Computed values

According to r2SCAN on HSE06 geometries, the aluminum-carbon pair (Al<sub>Zr</sub>–C<sub>O</sub>) in m-ZrO<sub>2</sub> (charge 0, spin 1/2, on the O site with 3 Zr at a mean 2.09 Å, about C1 symmetry, nucleus: O with 3 Zr at 2.03 to 2.17 Å, 2.98 Å from the atom with the most spin) (remark: this charge is never the stable one; in a test radical the isotropic part was over 25% off the all-electron value) has an isotropic hyperfine interaction with the oxygen-17 nucleus of -8.65 MHz and an electron–nuclear dipolar coupling constant T for ¹⁷O (A∥ = A<sub>iso</sub> + 2T) of -2.79 MHz. At the DD-PBE0 on HSE06 geometries level, the aluminum-aluminum pair (Al<sub>Ge</sub>–Al<sub>Ge</sub>) in rutile GeO<sub>2</sub> (charge -1, spin 1/2, about Cs symmetry, nucleus: O with 1 Ge at 1.97 Å and 2 Al at 1.97 to 2.01 Å, with the most spin) shows an isotropic hyperfine interaction with the oxygen-17 nucleus of -53.3 MHz, an electron–nuclear dipolar coupling constant T for ¹⁷O (A∥ = A<sub>iso</sub> + 2T) of -125 MHz, a ¹⁷O nuclear quadrupole coupling e²Qq/h of -12.2 MHz and a net spin within the atom's Voronoi cell of 0.818 electrons. At the r2SCAN on HSE06 geometries level, Li on Mg's site next to a vacancy of Mg in MgO (Fm-3m) (charge -1, spin 1, about C2v symmetry, nucleus: O with 5 Mg at 2.02 to 2.07 Å, 3.06 Å from the atom with the most spin, mean of 2 alike) (remark: in a test radical the isotropic part was over 25% off the all-electron value) shows an isotropic hyperfine interaction with the oxygen-17 nucleus of -6.81 MHz and an electron–nuclear dipolar coupling constant T for ¹⁷O (A∥ = A<sub>iso</sub> + 2T) of -7.40 MHz. According to DD-PBE0 on HSE06 geometries, the silicon-silicon pair (Si<sub>Hf</sub>–Si<sub>Hf</sub>) in tetragonal HfSiO<sub>4</sub> (#141) (charge +2, spin 1, about C1 symmetry, nucleus: O with 1 Si at 1.67 Å and 1 Hf at 2.16 Å, 2.84 Å from the atom with the most spin) has an isotropic hyperfine interaction with the oxygen-17 nucleus of -29.2 MHz, an electron–nuclear dipolar coupling constant T for ¹⁷O (A∥ = A<sub>iso</sub> + 2T) of -63.8 MHz, a ¹⁷O nuclear quadrupole coupling e²Qq/h of -13.8 MHz and a net spin within the atom's Voronoi cell of 0.836 electrons. According to r2SCAN on HSE06 geometries, the iron-lithium pair (Fe<sub>Ga</sub>–Li<sub>Ga</sub>) in monoclinic Ga<sub>2</sub>O<sub>3</sub> (charge +1, spin 3, on the Ga site with 4 O at a mean 1.84 Å and the Ga site with 6 O at a mean 2.00 Å, about C1 symmetry, nucleus: O with 3 Ga at 1.85 to 2.01 Å, 5.79 Å from the atom with the most spin) (remark: in a test radical the isotropic part was over 25% off the all-electron value) has an isotropic hyperfine interaction with the oxygen-17 nucleus of -7.75 MHz and an electron–nuclear dipolar coupling constant T for ¹⁷O (A∥ = A<sub>iso</sub> + 2T) of -5.33 MHz. At the DFT-HSE06 level, the calcium-nitrogen pair (Ca<sub>Al</sub>–N<sub>O</sub>) in sapphire (Al<sub>2</sub>O<sub>3</sub>) (charge -1, spin 1/2, about C1 symmetry, nucleus: O with 3 Al at 1.81 to 1.93 Å and 1 Ca at 2.29 Å, 2.72 Å from the atom with the most spin) shows an isotropic hyperfine interaction with the oxygen-17 nucleus of -4.03 MHz, an electron–nuclear dipolar coupling constant T for ¹⁷O (A∥ = A<sub>iso</sub> + 2T) of -2.13 MHz, a ¹⁷O nuclear quadrupole coupling e²Qq/h of 3.31 MHz, an electric field gradient asymmetry parameter of 0.62, a net spin within the atom's Voronoi cell of 0.011 electrons and a local s-channel spin population (PAW-sphere projection) of 0.001 electrons. At the r2SCAN on HSE06 geometries level, Hf on Si's site next to interstitial Cu in alpha-quartz SiO2 (P3221) (charge 0, spin 1/2, about C1 symmetry, nucleus: O with 1 Si at 1.59 Å and 1 Hf at 1.93 Å, 4.04 Å from the atom with the most spin) (remark: this charge is never the stable one; in a test radical the isotropic part was over 25% off the all-electron value) shows an isotropic hyperfine interaction with the oxygen-17 nucleus of -16.8 MHz and an electron–nuclear dipolar coupling constant T for ¹⁷O (A∥ = A<sub>iso</sub> + 2T) of -1.01 MHz. At the PBEsol on HSE06 geometries level, a technetium substitutional on titanium in tetragonal SrTiO<sub>3</sub> (#140) (charge +2, spin 1/2, about C1 symmetry, nucleus: O with 1 Tc at 1.97 Å, 1 Ti at 1.98 Å and 2 Sr at 2.71 to 2.75 Å, 1.97 Å from the atom with the most spin) (remark: some of the distortion may be the host's own) shows an isotropic hyperfine interaction with the oxygen-17 nucleus of 0.29 MHz, an electron–nuclear dipolar coupling constant T for ¹⁷O (A∥ = A<sub>iso</sub> + 2T) of -7.94 MHz, a ¹⁷O nuclear quadrupole coupling e²Qq/h of -2.38 MHz and a net spin within the atom's Voronoi cell of 0.058 electrons.